DFT results

## wurtzite SiGe [P63mc]
DFT (PBEsol) results
unit cell dimension a: 3.912 Å
lattice parameter c: 6.463 Å